Computed values

| Compound | Symmetry | System | Functional | me* [m₀] |
|---|---|---|---|---|
| monoclinic ordered ZnS₀.₅Se₀.₂₅Te₀.₂₅ | No. 6 | -2.4% (001) biaxial strain | hybrid DFT (HSE06) | 0.19 |